Computed values

| Formula | Space group | System | Functional | Remark | Result |
|---|---|---|---|---|---|
| rock-salt magnesium monoxide | - | magnesium-site copper (Cu_{Mg}), charge 0, spin 1/2, about D4h symmetry, nucleus: O with 1 Cu at 2.03 Å and 5 Mg at 2.11 to 2.17 Å, 2.03 Å from the atom with the most spin, mean of 2 alike | r2SCAN on HSE06 geometries | - | ¹⁷O quadrupole coupling constant -3.09 MHz; ∫(ρ↑ − ρ↓) dV over the atom's Voronoi cell 0.091 electrons |
| monoclinic hafnium(IV) oxide | - | complex of hafnium-site tungsten and hafnium-site lanthanum (W_{Hf}–La_{Hf}), charge +2, spin 1/2, about C1 symmetry, nucleus: O with 2 Hf at 2.04 to 2.08 Å, 1 O at 2.09 Å and 1 La at 2.36 Å, 2.09 Å from the atom with the most spin | r2SCAN on HSE06 geometries | - | ¹⁷O quadrupole coupling constant -6.51 MHz; ∫(ρ↑ − ρ↓) dV over the atom's Voronoi cell 0.424 electrons |
| zirconium(IV) silicate (ZrSiO₄) | I4₁/amd | silicon vacancy defect (Vac_{Si}), charge 0, spin 1, about C1 symmetry, nucleus: O with 1 Si at 1.63 Å and 2 Zr at 2.16 to 2.24 Å, 3.32 Å from the atom with the most spin | r2SCAN on HSE06 geometries | a lower, rearranged state exists; the state is in doubt | ¹⁷O quadrupole coupling constant -2.37 MHz; ∫(ρ↑ − ρ↓) dV over the atom's Voronoi cell 0.017 electrons |
| indium gallium zinc oxide (InGaZnO₄) | P2/m | complex of fluorine in an interstitial position and zinc-site lithium (Fᵢ–Li_{Zn}), Ga and Zn ordered in rows, charge -1, spin 1/2, about C1 symmetry, nucleus: O with 1 Ga at 1.86 Å and 2 Zn at 1.98 to 2.03 Å, 2.31 Å from the atom with the most spin | r2SCAN on HSE06 geometries | - | ¹⁷O quadrupole coupling constant 3.68 MHz; ∫(ρ↑ − ρ↓) dV over the atom's Voronoi cell 0.231 electrons |
| monoclinic zirconium(IV) oxide | - | complex of zirconium-site yttrium and zirconium-site lanthanum (Y_{Zr}–La_{Zr}), charge -1, spin 1/2, about C1 symmetry, nucleus: O with 3 Zr at 2.14 to 2.25 Å and 1 La at 2.42 Å, 4.44 Å from the atom with the most spin | r2SCAN on HSE06 geometries | this charge is never the stable one | ¹⁷O quadrupole coupling constant 0.79 MHz; ∫(ρ↑ − ρ↓) dV over the atom's Voronoi cell 0.018 electrons |
| rutile tin(IV) oxide | - | tin-site manganese (Mn_{Sn}), charge 0, spin 3/2, about D2h symmetry, nucleus: O with 3 Sn at 2.05 to 2.07 Å, 3.8 Å from the atom with the most spin, mean of 4 alike | r2SCAN on HSE06 geometries | - | ¹⁷O quadrupole coupling constant 6.31 MHz; ∫(ρ↑ − ρ↓) dV over the atom's Voronoi cell 0.005 electrons |
| cubic Y2O3 | Ia-3 | Ge on Y's site next to Zr on Y's site, charge +1, spin 1/2, on the Y site with 6 O at a mean 2.28 Å and the Y site with 6 O at a mean 2.28 Å, about C1 symmetry, nucleus: O with 1 Zr at 2.00 Å and 2 Y at 2.21 to 2.30 Å, 3.04 Å from the atom with the most spin | r2SCAN on HSE06 geometries | this charge is never the stable one; the sign means little, as η is near 1 | ¹⁷O quadrupole coupling constant -1.10 MHz |
| alpha-aluminum(III) oxide | R3̄c | aluminum-site chromium (Cr_{Al}), charge +2, spin 1/2, about C1 symmetry, nucleus: O with 1 Cr at 1.68 Å and 3 Al at 1.99 to 2.23 Å, 1.68 Å from the atom with the most spin | PBEsol on HSE06 geometries | the sign means little, as η is near 1 | ¹⁷O quadrupole coupling constant 1.63 MHz |